Calculated properties

With HSE06, we obtain for a substitutional Zn impurity at the Ge site (Zn_Ge) (next to 1 Ge, 2 Ir and 1 Rh) in Ca₂Ge₄IrRh in Amm2 (substitution level 1/16) (remark: doubtful: it includes the strain energy of another functional's geometry) a ΔE_sub of 0.1 eV. Calculations on a substitutional Si impurity at the Sb site (Si_Sb) in BaSb₂Zn₂ in I4/mmm (substitution level 1/10) with r2SCAN yield a ΔE_sub of 1.2 eV. With HSE06, we obtain for a substitutional Sr impurity at the Rb site (Sr_Rb) in ordered Rb₀.₅K₀.₅CaSb in P4mm (substitution level 1/4) (remark: doubtful: it includes the strain energy of another functional's geometry) a ΔE_sub of 0.5 eV. Calculations on a substitutional La impurity at the Y site (La_Y) (site 2 of 4) in CuSn₈Y₄ in Pmm2 (substitution level 1/8) with r2SCAN yield a ΔE_sub of -0.1 eV. With r2SCAN+rVV10, we obtain for Ca substituting for Sr in Sr3Ni4Sb4 in I-42m (1 in 9) a ΔE_sub of 0.0 eV. Calculations on a substitutional Hf impurity at the Ti site (Hf_Ti) in MoSiTi in P31m (substitution level 1/9) with PBEsol yield a ΔE_sub of 0.0 eV. Calculations on Fe substituting for Mo (next to 1 S, 2 Se and 3 Te) in Mo3S2SeTe3 in Cm (1 in 15) with HSE06 (remark: doubtful: it includes the strain energy of another functional's geometry) yield a ΔE_sub of 2.6 eV. With r2SCAN, we obtain for a substitutional Rb impurity at the Cs site (Rb_Cs) (14-fold site) in Cs₃H₅Pt in P4/mbm (substitution level 1/12) a ΔE_sub of 0.2 eV. Calculations on a substitutional P impurity at the S site (P_S) in ordered Hg₀.₅Cd₀.₅S₀.₅Te₀.₅ in R3m (substitution level 1/7) with PBEsol yield a ΔE_sub of 1.1 eV. Calculations on a substitutional Zn impurity at the Ga site (Zn_Ga) in AuGaZr in Pnma (substitution level 1/8) with r2SCAN (remark: doubtful: the cells may differ in a second way, such as a distortion that only some of them made, so their differences needn't come from the stated change) yield a ΔE_sub of 1.1 eV. With PET-OMat-S (machine-learned potential), we obtain for a substitutional Ca impurity at the Y site (Ca_Y) in hexagonal Ge₅Y₃ in P6̄2c (substitution level 1/12) a ΔE_sub of 0.7 eV. Calculations on a substitutional Ag impurity at the Nb site (Ag_Nb) (7-fold site) in Nb₅Se₄ in I4/m (substitution level 1/15) with PET-OMat-S (machine-learned potential) yield a ΔE_sub of 1.3 eV. With PBEsol, we obtain for In substituting for Bi in YbAgBi in P63mc (1 in 12) a ΔE_sub of 0.2 eV. With HSE06, we obtain for a substitutional Au impurity at the Ag site (Au_Ag) in AgLa₄Pt₃ in Pmm2 (substitution level 1/4) a ΔE_sub of -1.2 eV. Calculations on a substitutional Co impurity at the Ni site (Co_Ni) in MgNi₄Sc in F4̄3m (substitution level 1/16) with PET-OMat-S (machine-learned potential) yield a ΔE_sub of 0.4 eV. With PET-OMat-S (machine-learned potential), we obtain for Sn substituting for In (site 1 of 3) in Ag2In in P-6m2 (1 in 16) a ΔE_sub of 0.2 eV. Calculations on a substitutional P impurity at the Se site (P_Se) (next to 1 Ag and 3 Pt) in AgPt₂Se₄ in P2/m (substitution level 1/16) with r2SCAN yield a ΔE_sub of 0.5 eV. With WC, we obtain for a substitutional As impurity at the Se site (As_Se) in Ga₂SSeTe in Cc (substitution level 1/6) (remark: doubtful: it includes the strain energy of another functional's geometry) a ΔE_sub of 1.5 eV. Calculations on Hg substituting for Na in Na2SnF6 in P-31m (1 in 6) with r2SCAN+rVV10 yield a ΔE_sub of 5.2 eV. Calculations on a substitutional Ir impurity at the Pt site (Ir_Pt) (site 2 of 4) in Pt₉SbSn₂ in P4/mmm (substitution level 1/18) with PET-OMat-S (machine-learned potential) yield a ΔE_sub of 0.6 eV. Calculations on a substitutional Bi impurity at the Ti site (Bi_Ti) in HfN₄Ti₄ in I4/m (substitution level 1/16) with SevenNet-l3i5 (machine-learned potential) yield a ΔE_sub of 6.5 eV. Calculations on a substitutional Sb impurity at the Se site (Sb_Se) (3-fold site) in Se₃V₂ in P2₁/m (substitution level 1/18) with r2SCAN+SOC (remark: doubtful: it includes the strain energy of another functional's geometry) yield a ΔE_sub of 2.0 eV. With HSE06, we obtain for a substitutional Br impurity at the S site (Br_S) (next to 1 Ag, 2 In and 1 Sn) in AgIn₃S₈Sn₂ in R3m (substitution level 1/16) a ΔE_sub of -0.5 eV. Calculations on a substitutional Ni impurity at the Ag site (Ni_Ag) (site 7 of 8) in Ag₈AuIn₃ in P3m1 (substitution level 1/32) with SevenNet-0 (machine-learned potential) yield a ΔE_sub of 0.5 eV. Calculations on a substitutional Cd impurity at the In site (Cd_In) in InPt₇ in Fm3̄m (substitution level 1/8) with r2SCAN (remark: doubtful) yield a ΔE_sub of 0.5 eV. With PBEsol, we obtain for Bi substituting for Si (site 2 of 2) in coesite (SiO2) in C2/c (1 in 8) a ΔE_sub of 7.3 eV. Calculations on a substitutional I impurity at the Br site (I_Br) in Ba₃BrInSe₄ in Fmmm (substitution level 1/4) with MACE-MPA-0+D3(BJ) (machine-learned potential) yield a ΔE_sub of 0.8 eV. With r2SCAN, we obtain for a substitutional Zn impurity at the vanadium site (Zn_V) in B2 RuV (substitution level 1/16) a ΔE_sub of -0.9 eV. With PBEsol, we obtain for a substitutional N impurity at the O site (N_O) in anti-CdI2-type dititanium monoxide in P3̄m1 (substitution level 1/9) a ΔE_sub of 1.3 eV. With PET-OMat-S (machine-learned potential), we obtain for Pt substituting for Rh in Ti3IrRhIn3 in P3 (1 in 6) a ΔE_sub of -0.4 eV. Calculations on a substitutional Ga impurity at the Al site (Ga_Al) (site 2 of 5) in Al₇Co in P2/m (substitution level 1/28) with PET-OMat-S (machine-learned potential) yield a ΔE_sub of 0.1 eV. Calculations on a substitutional As impurity at the Nb site (As_Nb) in Cr3Si-type triniobium aluminide (substitution level 1/24) with r2SCAN+SOC yield a ΔE_sub of -0.6 eV.